Calculated properties

Q: What does HSE06 hybrid DFT give for interstitial O near the interface of Si2N2O on Si(001) (0.6 Å into the Si from interface 2, bonded to 2 Si at charge 0, bonded to 2 Si at charge -2) (remark: one site in one model; one charge is only metastable; the defect moves or rebonds away from this site; this method missed its lab check; includes rebonding)?
A: The vertical level above valence band of Si (charge -1 to 0) is 0.19 eV, the relaxation energy after the vertical transition (charge -1 to 0) is 3.99 eV and the mass-weighted displacement ΔQ between the charge states (0/-1) is 19.6 amu^½ Å.

Task: estimate the r2SCAN meta-GGA result for F diffusing interstitially in MoN (molybdenum mononitride) (space group Pnma, orthorhombic) (at the highest saddle for diffusion within the (100) plane, F next to 2 Mo and 4 N, host N displaced off the lattice sites) (remark: rough, from a coarse k-mesh).
Answer: relaxation volume 13.9 Å³

Task: estimate the r²SCAN molecular dynamics result for one impact of a neutral 5 eV F atom on Br-Si(100)(2×1) with one Si-Br bond on each dimer atom (incident along the normal, aimed at a point 0.1 Å from the highest Si atom, on a line that passes 0.77 Å from Br 2.1 Å above the top and 0.10 Å from Si at the top, slab at 0 K, depths below the host's highest atom, negative above it) (remark: one trajectory, not a mean).
Answer: gain in potential energy (at 160.3 fs) 1.75 eV and gain in potential energy (at 538.3 fs) 0.67 eV

Q: What does r2SCAN meta-GGA give for a nearest-neighbor Be_C–V_C pair in cubic diamond (carbon) (in its lowest form at each charge)?
A: The lowest principal value of the elastic dipole (positive if it expands the crystal) (charge -2, Fermi level at the valence band top) is -13.2 eV, the middle principal value of the elastic dipole (positive if it expands the crystal) (charge -2, Fermi level at the valence band top) is 14.1 eV and the highest principal value of the elastic dipole (positive if it expands the crystal) (charge -2, Fermi level at the valence band top) is 14.1 eV.

Q: What does G0W0@ωB97X-D3(BJ)//ωB97X-D3(BJ) give for gaseous La(OH)(OEt)2 (name: diethoxo(hydroxo)lanthanum) (remark: not checked against measurements)?
A: The binding energy of occupied level 1 (counted from the highest, with levels of like energy grouped) is 9.4 eV, the binding energy of occupied level 2 (counted from the highest, with levels of like energy grouped) is 9.6 eV, the binding energy of occupied level 3 (counted from the highest, with levels of like energy grouped) is 10.5 eV, the binding energy of occupied level 4 (counted from the highest, with levels of like energy grouped) is 12.7 eV, the binding energy of occupied level 5 (counted from the highest, with levels of like energy grouped) is 13.0 eV and the binding energy of occupied level 6 (counted from the highest, with levels of like energy grouped) is 13.4 eV.

Task: estimate the transition-state theory on PBEsol result for the Mn monomer at an A step (square microfacet) on Rh(111) (remark: the same calculation in r2SCAN+rVV10 missed its lab check on barriers).
Answer: rate per path of hopping along the step's foot (25 °C) 35000 s⁻¹, rate per path of hopping along the step's foot (100 °C) 1.5e+06 s⁻¹, rate per path of hopping along the step's foot (250 °C) 1.1e+08 s⁻¹ and rate per path of hopping along the step's foot (400 °C) 1.1e+09 s⁻¹

Q: What does HSE06 on r²SCAN geometries give for an O atom (bonded to 1 Ga and 3 Zn; 2.90 Å from the defect) at an O vacancy holding one H (charge -1; as H on metal; the missing O was bonded to 1 In, 1 Ga and 1 Zn; nearest metals Zn at 1.5 Å, Ga at 1.8 Å, In at 2.0 Å, Ga at 2.7 Å and Zn at 3.5 Å) in amorphous multicomponent oxide with In, Ga and Zn cations in a mole ratio of 2:1:1 (remark: such values missed their lab check; a learned potential made the glass; the structure isn't a minimum in HSE06; it may ionize in a larger cell; metals trap two of the electrons, and in HSE06 such forms are almost never as stable as charge +1)?
A: The quadrupole coupling C_Q of ¹⁷O is 3.10 MHz.

Q: What does HSE06 ΔSCF on r²SCAN geometries give for a Zn atom (neighbours O at 1.94, 1.94 and 2.03 Å; H at 1.62 Å; nearest metal Ga at 2.84 Å; 1.62 Å from the defect) at an O vacancy holding one H (charge -1; as H on metal; the missing O was bonded to 3 In; nearest metals In at 1.7 Å, In at 1.7 Å, In at 2.2 Å, Zn at 3.1 Å and Zn at 3.3 Å) in amorphous InGaZnO4 with a low mass density of 4.75 g cm⁻³ (remark: not checked against measurements; a learned potential made the glass; it may ionize in a larger cell; metals trap two of the electrons, and in HSE06 such forms are almost never as stable as charge +1; without the cell's charged background, about 0.2 eV higher per unit of positive charge)?
A: The core-level Zn 2p binding-energy shift (relative to its element's mean in the defect-free film) is -0.05 eV.